Computed values

With r2SCAN with half a core hole, we obtain for an O atom (neighbours Zn at 1.98 Å (which has 4 O), Zn at 2.03 Å (4 O), In at 2.18 Å (6 O), In at 2.23 Å (6 O)) in amorphous InGaZnO_x (In/Ga/Zn molar ratio 2/1/2) (defect-free, quenched sample 2, 1 eV broadening, energy scale calibrated to ZnO's measured peak) (remark: not checked against measurements; a learned potential made the glass) an O K-edge absorption cross section at the 1st of 2 peaks of 1.04 Mb and an O K-edge XANES peak height (absolute cross section, 2nd of 2 peaks) of 1.13 Mb.
Calculations on the reaction NH3* + F* → NH2* + HF* on Mo(110) with r2SCAN+rVV10//rev-vdW-DF2 (remark: not checked against measurements) yield a reaction energy E_rxn, non-interacting separate adsorbates of 0.97 eV.
Calculations on a scandium-for-indium substitution (ScIn) in bixbyite indium oxide in Ia-3 (on the In site with 6 O neighbours at a mean 2.19 Å, net spin 1 μB at charge +1 and 0 μB at charge 0) with HSE06 (remark: the host itself traps this carrier about as well) yield an ε(1+/0) − Ev of 0.18 eV and an Ec − ε(1+/0) of 2.43 eV.
With HSE06 (partly with r2SCAN force constants) + T-matrix and Boltzmann transport, we obtain for Fe on Ge's site in zinc-blende GeSi in F-43m (ordered model, neutral) (remark: the same calculation in r2SCAN missed its lab check; from a small supercell, whose images affect the defect strongly; the real, disordered material conducts heat much less well) a critical defect concentration for a 10% drop in κL at room temperature of 1.5e+19 per cm³ and a critical defect concentration for a 50% drop in κL at room temperature of 1.9e+20 per cm³.
With B2GP-PLYP-D3(BJ)//ωB97X-D3(BJ), we obtain for the gas-phase EI fragmentation SnF4(AsH3) + e⁻ → [SnF3(AsH3)]⁺ + F + 2e⁻ (remark: not checked against measurements) a 0 K thermochemical limit for the reaction of 12.29 eV.
Calculations on the reaction CH3CH2CH2CH* → CH3CH2CH2C* + H* on Ni(111) with rev-vdW-DF2 (remark: not checked against measurements) yield a reaction energy E_rxn, non-interacting separate adsorbates of -0.63 eV.
Calculations on a strontium-for-silicon substitution (SrSi) in 4H-silicon carbide (on the 2a site with 4 C neighbours at a mean 1.88 Å) with HSE06 (remark: the host's gap may be too narrow) yield an ε(1-/2-) − Ev of 1.78 eV and an Ec − ε(1-/2-) of 1.36 eV.
With HSE06+rVV10 on r2SCAN+rVV10 geometries, we obtain for one Li atom on free-standing monolayer 1H-MoS2 with two S vacancies, one in each face and as close as they can be, at 4% biaxial tension (where it lands, in a periodic sheet of 79 atoms) a HOMO energy relative to the vacuum level on the atom's side of -5.81 eV and a LUMO energy relative to the vacuum level on the atom's side of -4.66 eV.